| Formula | Symmetry | Theory | Shear modulus μ [GPa] | Elastic modulus [GPa] |
|---|---|---|---|---|
| Fe2Co3Sn | P4/nmm | DFT-r2SCAN | 96 | 245 |
| Fe2Co3Al | Cmmm | DFT-r2SCAN | 123 | 307 |
| terbium ruthenate pyrochlore | - | r²SCAN+U | 100 | 260 |
| Ba2MnTaO6 | I4/mmm, #139 | r²SCAN+U | 89 | 222 |
| Sr2YbSi3O9 | C2/c | DFT-r2SCAN | 45 | 114 |
| Zr6ZnO | P-1, #2 | DFT-r2SCAN | 52 | 135 |
| Mg3Mn2O5 | R-3m, #166 | r²SCAN+U | 101 | 250 |
| RbKBa5MgFe4W2O19 | P63mc, #186 | DFT-r2SCAN | 41 | 110 |